DFT results

neutral H atom interacting with a neutral Hf atom in vacuum, classical trajectories on the repulsive branch of the lowest potential curve found, at the stated c.m. energy | scalar-relativistic Hartree-Fock (remark: not checked against measurements) | cross section for momentum transfer at an energy of 100 eV 1.19 Å² | cross section for momentum transfer at an energy of 300 eV 0.570 Å² | cross section for momentum transfer at an energy of 1000 eV 0.221 Å² | cross section for momentum transfer at an energy of 3000 eV 0.0820 Å²
cyclo[CH(CH2CH3)CH2CH2CH2CH2]* → cyclo[C(CH2CH3)CH2CH2CH2CH2]* + H* on CsCl-type RuSi(110) with mixed Ru/Si termination | optB88-vdW//rev-vdW-DF2 (remark: the same calculation in rev-vdW-DF2 missed its lab check) | transition-state energy relative to the adsorbed reactant 1.50 eV | saddle-point energy with respect to the gaseous reactant 0.66 eV
wurtzite-structure Al0.67Sc0.33N with 16.7% of its cation sites occupied by B, film orientation (0001), +1% biaxial strain, single quasi-random Al24Sc16B8N48 supercell, lowest unconstrained path located for switching 48 formula units | r²SCAN+rVV10 (remark: not checked against measurements) | switching barrier E_b 75.0 meV per formula unit
cubic indium oxide, complex formed by nitrogen incorporated on the oxygen sublattice and an interstitial fluorine atom (N_O–F_i), charge -1, spin 1/2, about C1 symmetry, nucleus: In with 1 N at 2.13 Å and 5 O at 2.18 to 2.23 Å, 2.13 Å from the atom with the most spin | r²SCAN on HSE06 geometries (remark: a lower, rearranged state exists; the isotropic part lacks core polarization) | isotropic hyperfine coupling constant a_iso for ¹¹⁵In -206 MHz | axial component of the ¹¹⁵In hyperfine tensor, (A∥ − a_iso)/2 -2.24 MHz
neutral Se atom interacting with a neutral Cs atom in vacuum, lowest electronic state found, positive when Cs carries the partial positive charge | scalar-relativistic r²SCAN | dipole moment μ at an interatomic distance of 2.2 Å 5.33 D | dipole moment μ at an interatomic distance of 2.4 Å 6.70 D | dipole moment μ at an interatomic distance of 2.6 Å 7.88 D
gaseous TeHBr⁺, doublet, cation of: bromohydridotellurium | ωB97X-D3(BJ) | internuclear separation R(Te–H) 1.661 angstrom | internuclear separation R(Te–Br) 2.376 angstrom | Br–Te–H angle 95 deg
H2S/Cu(100), clean surface, intact molecule, surface coverage 0.99 nm^-2 | r²SCAN+rVV10 | substrate deformation energy E_def,sub 0.04 eV | E_def(adsorbate) 0.00 eV | interaction energy of adsorbate and substrate frozen in their adsorbed geometries -0.71 eV | adsorption energy contribution from nonlocal vdW correlation -0.19 eV | change in zero-point vibrational energy on adsorption 0.05 eV | largest harmonic wavenumber of the adsorbed species 2619 cm^-1
Al(CH3)2ClI_ads → Al(CH3)2Cl_ads + I_ads on aluminum-terminated Al3Ta(110) | RPBE//rev-vdW-DF2 (remark: an earlier saddle may be higher; only an estimate, as no saddle converged) | transition-state energy relative to the adsorbed reactant 0.39 eV
free-standing monolayer GaS with one S vacancy in the upper face, 63-atom periodic supercell | HSE06+rVV10 on r²SCAN+rVV10 geometries | highest filled level relative to the vacuum (upper face) -6.36 eV | lowest empty level relative to the vacuum (upper face) -3.89 eV
atomic N adsorbed on bare β-Mo2N(001), areal density of adsorbates: 0.69 nm⁻² | r²SCAN+rVV10 (remark: the surface is metastable, as it has a lower form) | net charge of the adsorbed species by Bader partitioning -1.32 e | change in work function on adsorption (ΔΦ) 0.08 eV | modulus of the adsorbate's Hirshfeld-projected spin magnetic moment 0.00 μB
one Rh atom on free-standing pristine monolayer 1H-MoS2, at 2% biaxial tension | HSE06+rVV10 on r²SCAN+rVV10 geometries (remark: not checked against measurements) | penetration barrier through the sheet from the landing site 2.68 eV
perovskite SrTiO3 with 1 La for Sr and 1 Al for Ti in 4 formula units, lowest arrangement found, (001) film at +1% biaxial strain, space group P1, pseudocubic axes a ≤ b | PBEsol on r²SCAN+rVV10 geometries (remark: this method missed its lab check; for one orientation of the dopants) | ε_∞ along a 5.75 | clamped-ion permittivity along the b axis 5.65 | optical permittivity ε_∞ along c 5.74
hydroxylated monoclinic HfO2(-111) with terminal and bridging OH densities of 2.3 and 2.3 nm⁻² respectively, band of the symmetric W-F stretch of F bonded to W (mixed with the bend of OH bonded to two Hf; one mode per cell) at the reacting site after the step O-H* + WF6 → O-WF5* + HF, in-plane cell area of 1.3 nm² | r²SCAN+rVV10 (remark: not checked against measurements; the product may have lower forms) | infrared intensity per cell for polarization perpendicular to the surface 23 km/mol
amorphous As2Se3, reaction As-As + H2O → As-OH + H-As of one molecule with one As-As bond, at one 2.57 Å bond picked as typical, with the attacked As bonded to 2 Se and 1 As, and the leaving As to 2 Se and 1 As at angles of 96° and 97° to the bond | transition-state theory on r²SCAN+rVV10 (remark: not checked against measurements; a learned potential made the glass; the highest of 2 saddles; a higher saddle may lie on the way; no tunnelling or back reaction) | lg A at 25 °C (prefactor A in s⁻¹, incl. ZPVE contribution) 14.1 | log10 rate coefficient (s⁻¹, molecule already at the bond, 400 °C) -3.6 | log₁₀ of the pseudo-first-order rate constant per bond in s⁻¹, in equilibrium with gas at 1 bar and 400 °C -9.5 | lg A at 400 °C (prefactor A in s⁻¹, incl. ZPVE contribution) 12.9 | log10 rate coefficient (s⁻¹, molecule already at the bond, 900 °C) 3.1 | log₁₀ of the pseudo-first-order rate constant per bond in s⁻¹, in equilibrium with gas at 1 bar and 900 °C -3.1
a-InGaZnO (In:Ga:Zn = 1:4:1), O atom (bonded to 2 Ga and 1 Zn; 3.37 Å from the defect) at interstitial H (charge -1; as a hydroxyl; nearest metals Ga at 2.4 Å, Zn at 2.6 Å, In at 2.8 Å, In at 2.9 Å and Ga at 3.2 Å) | r2SCAN meta-GGA (remark: not checked against measurements; a learned potential made the glass; metals trap two of the electrons, and in HSE06 such forms are almost never as stable as charge +1; without the cell's charged background, about 0.2 eV higher per unit of positive charge; with the core hole its sign may differ) | initial-state ΔBE(O 1s) vs. the O mean in the defect-free film -0.34 eV | O 1s BE shift (initial state only, same atom, defective minus pristine) 0.07 eV
neutral Te atom interacting with a neutral W atom in vacuum, lowest-energy spin-unrestricted solution found | scalar-relativistic r²SCAN | ⟨S²⟩(R = 0.4 Å) 2.01 | ⟨S²⟩(R = 0.45 Å) 1.06 | ⟨S²⟩(R = 0.5 Å) 2.00 | ⟨S²⟩(R = 0.6 Å) 0.00 | ⟨S²⟩(R = 0.7 Å) 0.00 | ⟨S²⟩(R = 0.8 Å) 0.00
aqueous half-reaction [Ru(C6H5N3)(H2O)5]³⁺ + e⁻ ⇌ [Ru(C6H5N3)(H2O)5]²⁺, ligand, in any protonation state: benzotriazole | LC-ωPBE-D3(BJ)/SMD//B3LYP-D4 with no outer waters and a literature proton hydration energy (remark: the same calculation in ωB97M-V/SMD missed its lab check; the method's mean absolute error on like measurements is 0.44 V) | standard reduction potential vs. SHE 0.83 V
O DB back-bonded to one Si near SiO2/Si(001), structure model 2, 3.8 Å deep in a-SiO2, measured from interface 2 | HISS (remark: one site in one model; one charge is only metastable; its depth differs with its charge; the same calculation in HSE06 missed its lab check) | (0/-1) charge transition level above the Si VBM -0.08 eV
corundum (alumina), complex formed by silicon incorporated on the aluminum sublattice and an aluminum monovacancy (SiAl–VAl), energetically preferred configuration in each charge state | r2SCAN meta-GGA (remark: not checked against measurements) | ΔV_rel (q = -1, E_F = E_V) -0.7 Å^3 | relaxation volume in charge state -1 with the Fermi level at the conduction band minimum -8.7 Å^3
4-atom titanium nucleus on the clean TiC(100) surface, putative global minimum, unreacted with the surface | r²SCAN+rVV10 (remark: this method missed its lab check; rests on an intact structure that is metastable against reacting with the surface) | −E_form per atom of the adsorbed cluster, relative to isolated adatoms (positive = stable) 0.35 eV | E_(N−1) + E_1 − E_N (adsorbed clusters and isolated adatom) 0.54 eV | E_form per atom (vs. bulk metal) 0.74 eV | average binding energy per atom of the supported cluster, free-atom reference (positive = bound) 4.13 eV | splitting energy into 2-atom + 2-atom adsorbed clusters 0.93 eV
second TS in the aqueous Si-O bond-breaking reaction between HF and the Si(OSiH3)3-OH cluster model of SiO2, 3 further explicit waters, etchant at 1 mol/L, associative path; at this point: 2 H transfers | B3LYP-D4/C-PCM | Si(central)–O(leaving) bond length 1.776 angstrom | magnitude of the imaginary vibrational frequency 439 cm^-1
V_O with added F near the a-HfO2/a-InGaZnO4 interface, 1.0 Å deep in a-InGaZnO4, measured from interface 1 | r2SCAN meta-GGA (remark: one site in one model; includes a wider rearrangement of the stack; a lower structure may be missing; not checked against measurements) | passivation reaction energy referenced to F2 molecules, with the Fermi level at mid-gap of amorphous InGaZnO4 (negative = exothermic) -2.94 eV | energy change on passivation from HF, evolving 1/2 H2, with the Fermi level at midgap of amorphous InGaZnO4 (exothermic < 0) -0.13 eV
SiICH3* → CH3* + SiI* on the Si-terminated (10-11) surface of hexagonal MoSi2 | harmonic transition-state theory on r²SCAN+rVV10//rev-vdW-DF2 (remark: the same calculation in rev-vdW-DF2 missed its lab check on barriers) | base-10 logarithm of the forward reaction rate constant in s⁻¹ at 200 °C -0.7 | base-10 logarithm of the forward reaction rate constant in s⁻¹ at 300 °C 1.6 | base-10 logarithm of the forward reaction rate constant in s⁻¹ at 400 °C 3.2 | log10(k_rev/s⁻¹) at 300 °C, per site at unit coverages -0.4
CsCl-type LuCd in Pm-3m, r²SCAN geometry | r²SCAN + Boltzmann transport with a constant relaxation time (remark: this method missed its lab check on Hall coefficients for a constant mean free path; the mean Hall coefficient's sign depends on the scattering that is assumed) | ordinary low-field Hall coefficient R_H at 295 K (negative for electrons) 0.836 ×10⁻¹⁰ m³/C
D022-TiGa3, (111) single crystal, transport along [1-10], fully diffuse surface scattering (p = 0) | r²SCAN + a Boltzmann size-effect model (remark: not checked against measurements; its bulk resistivity comes from a calculation that missed its lab check) | 295 K resistivity of a 5 nm-thick film 18.2 μΩ cm | 295 K resistivity of a 10 nm-thick film 14.9 μΩ cm | 295 K resistivity of a 20 nm-thick film 13.1 μΩ cm
reaction SeF2(g) + e⁻ → SeF⁻(g) + F(g) | PBE0-D3(BJ)//ωB97X-D3(BJ) (remark: not checked against measurements) | thermodynamic threshold energy at 0 K 1.30 eV
Ir(CH2CHCH)(CO)3 on Ir(211) | rev-vdW-DF2 (remark: this method missed its lab check; some starts fell apart, so it may be short-lived) | formation energy (reference phases: Ir(s), CH4(g), H2O(g), H2(g)) 5.49 eV
CNH2(a) → CNH(a) + H(a) on NiAl(110)-Al/Ni | RPBE//rev-vdW-DF2 | transition-state energy relative to the adsorbed reactant 1.63 eV
clean InN(11-20), reaction Ge (adatom) + In (top layer) → Ge (top layer) + In (adatom) (incorporation of an adatom), 1.40 nm² cell | r²SCAN+rVV10 (remark: not checked against measurements) | reaction energy for incorporation (negative = exothermic) -1.57 eV
aluminum nitride (AlN), interstitial oxygen atom (O_i), charge -1, spin 1/2, about Cs symmetry, nucleus: Al with 4 N at 1.77 to 1.91 Å, 1.77 Å from the atom with the most spin | HSE06 hybrid DFT (remark: this charge is never the stable one) | spin density integrated over the atom's Voronoi cell -0.001 electrons | atomic s spin population ρ_s (PAW sphere) -0.003 electrons | PAW-sphere p spin population of the atom -0.004 electrons | integrated d spin density inside the atomic PAW sphere 0.006 electrons
cubic germanium (Ge) in Fd-3m, gallium at a substitutional germanium site at the extrinsic stacking fault on the (111) plane, 0 charge state, dopant plus its carrier as at high doping levels, with respect to its bulk site | PBEsol on rescaled r²SCAN geometries (VASP) (remark: not checked against measurements) | relative energy of the site with local cubic stacking at a distance of 1.2 Å from the middle of the fault -0.008 eV | relative energy of the site with local hexagonal stacking at a distance of 2.0 Å from the middle of the fault -0.008 eV
hexagonal tantalum nitride (TaN) in P-6m2, interstitial nickel atom (Ni_i) | PBEsol on r²SCAN geometries (remark: not checked against measurements) | solution energy of Ni relative to bulk Ni 6.30 eV